First-principles data

- Sr2SnTe3 [P-3m1, No. 164]: MACE-MPA-0 (machine-learned potential) (remark: without LO-TO splitting) top zone-centre optical mode 150 1/cm
- Y2AuMg [Fm-3m], +2% biaxial strain in the (111) plane: DFT (LDA) average DOS within approximately ±0.2 eV of the Fermi level 0.891 states/eV per atom, average Fermi velocity 3.248 10⁵ m/s
- NbIrCuAl [P4_2/mmc, No. 131]: DFT-r2SCAN V/N 14.7 Å³ per atom
- CuTl5 [P4/mmm, No. 123]: DFT-PBEsol average DOS within approximately ±0.2 eV of the Fermi level 0.489 states/eV per atom
- FeAu4Cu3 [Pmmm]: PBEsol+SOC average DOS within approximately ±0.2 eV of the Fermi level 0.403 states/eV per atom, highest spin magnetic moment among all atomic sites 2.904 μB, maximum absolute local orbital moment 0.027 μB
- ordered Mg0.75Zn0.25S [P-43m, No. 215]: DFT-PBEsol electron band mass 0.23 m₀
- CaCoS2O8 [C2/m, No. 12], spins 120° spiral: DFT-HSE06 highest spin magnetic moment among all atomic sites 2.751 μB, energy relative to the state initialized with parallel spins -1.568 meV per Co atom
- BaTaO2 [C2/m, No. 12]: DFT-r2SCAN density 9.876 g/cm^3, ⟨dNN⟩ 2.338 Å, unit-cell edge length a 5.940 Å, b-axis lattice constant 3.436 Å, lattice constant c 6.100 Å, β (conventional cell) 108.9 °